Calculated properties

| crystal | space group | system | method | lattice constant a [Å] | lattice constant b [Å] | lattice constant c [Å] | density [g/cm³] | mean distance to the nearest neighbour [Å] | shortest distance from Ge to its first shell of neighbours [Å] |
|---|---|---|---|---|---|---|---|---|---|
| SnGeSi4O12 | C2, no. 5 | -2.4% (001) biaxial strain | PBEsol | 8.667 | 4.786 | 11.33 | 3.502 | 1.651 | 1.740 |